[r²SCAN] LiAlTiO4 [Imma, no. 74], (1 1 0)-oriented surface: surface formation energy = 1.15 J/m^2
[r²SCAN] Ag4HgGe2S7 [Cc, no. 9], (0 0 1)-oriented surface: surface formation energy = 0.31 J/m^2
[r²SCAN] Sc2WC2 [C2/c, no. 15], (1 0 -1)-oriented surface: surface formation energy = 1.82 J/m^2
[r2SCAN+rVV10] Mg5In3 [Fmmm, no. 69], (0 0 1)-oriented surface: surface formation energy = 0.76 J/m^2
[r2SCAN+rVV10] Al2SiSe [I-42d, no. 122], (1 1 0)-oriented surface: surface formation energy = 0.90 J/m^2
[r2SCAN+rVV10] AsTeSe4 [C2/m, no. 12], (0 0 1)-oriented surface: surface formation energy = 0.25 J/m^2
[PBEsol] Cs8NaAu6 [R-3, no. 148], (0001)-oriented surface: surface formation energy = 0.09 J/m^2
[r²SCAN] NbWMo [Fmm2, no. 42], (0 1 0)-oriented surface: surface formation energy = 2.95 J/m^2
[PBEsol] Sc5Rh [C2/m, no. 12], (2 0 1)-oriented surface: surface formation energy = 1.37 J/m^2
[r²SCAN] Ba2As2O7 [P-1, no. 2], (0 0 1)-oriented surface: surface formation energy = 0.41 J/m^2
[r2SCAN+rVV10] PbGa2Te2Se2 [Cccm], (010) surface: surface formation energy = 0.30 J/m^2
[r²SCAN] Fe13Ge2 [P-1, no. 2], (1 0 0)-oriented surface: surface formation energy = 2.11 J/m^2
[r²SCAN] ZrTiPd [Amm2, no. 38], (0 0 1)-oriented surface: surface formation energy = 1.72 J/m^2
[r²SCAN] Sc5O6 [C2/m], (131) surface: surface formation energy = 1.15 J/m^2
[r2SCAN+rVV10] Zn2Sn2As3P [C2, no. 5], (0 1 0)-oriented surface: surface formation energy = 0.95 J/m^2
[r²SCAN] dhcp Pr [P63/mmc], (20-23) surface: surface formation energy = 0.86 J/m^2
[r2SCAN+U] GaMoO3 [C2/c, no. 15], (1 1 -1)-oriented surface: surface formation energy = 1.32 J/m^2
[r2SCAN+rVV10] Pd2Au3In3 [P-62m, no. 189], (10-11)-oriented surface: surface formation energy = 1.19 J/m^2
[r²SCAN] Rh6In2Si [Fm-3m, no. 225], (1 0 0)-oriented surface: surface formation energy = 1.64 J/m^2
[r²SCAN] YSc(BO3)2 [R-3], (01-12) surface: surface formation energy = 1.00 J/m^2
[r²SCAN] MAX-phase Ta2GaC, (0001)-oriented surface: surface formation energy = 2.48 J/m^2
[r2SCAN+rVV10] ordered Mg0.25Zn0.75O [Pmn2_1, no. 31], (0 1 0)-oriented surface: surface formation energy = 1.32 J/m^2
[r2SCAN+rVV10] CsSn6Te8 [P-3, no. 147], (03-31)-oriented surface: surface formation energy = 0.35 J/m^2
[r²SCAN] Li5Cu(PO4)2 [Pm], (011) surface: surface formation energy = 0.54 J/m^2